Computed values

With HSE06, we obtain for F$_{\mathrm{i}}$-V$_{\mathrm{Ge}}$ in Ge (germanium) (at the measured lattice, charge -2, spin 1/2, about C1 symmetry, nucleus: Ge with 4 Ge at 2.46 to 2.52 Å, 2.52 Å from the atom with the most spin) (remark: probably depends on the cell's size; sensitive to the k-mesh; rough, as it's sensitive to the k-mesh; the isotropic part lacks core polarization) a ⁷³Ge Fermi contact hyperfine interaction of -22.3 MHz and an anisotropic ⁷³Ge hyperfine coupling constant b (A∥ = a + 2b) of -2.75 MHz.
With r2SCAN on HSE06 geometries, we obtain for interstitial Si in zinc-blende SiGe in F-43m (an ordered alloy, charge +1, spin 1/2, about C1 symmetry, nucleus: Ge with 5 Si at 2.39 to 2.76 Å and 2 Ge at 2.49 to 2.77 Å, part of the defect, 2.39 Å from the atom with the most spin) (remark: this charge is never the stable one; sensitive to the k-mesh; rough, as it's sensitive to the k-mesh; the isotropic part lacks core polarization) a ⁷³Ge Fermi contact hyperfine interaction of 2.58 MHz and an anisotropic ⁷³Ge hyperfine coupling constant b (A∥ = a + 2b) of -5.65 MHz.
Calculations on the V$_{\mathrm{Ge}}$ defect in tetragonal germania (charge -3, spin 1/2, about C1 symmetry, nucleus: Ge with 6 O at 1.74 to 1.97 Å, 1.91 Å from the atom with the most spin) with PBEsol on HSE06 geometries (remark: the isotropic part lacks core polarization) yield a ⁷³Ge Fermi contact hyperfine interaction of 11.3 MHz and an anisotropic ⁷³Ge hyperfine coupling constant b (A∥ = a + 2b) of 0.21 MHz.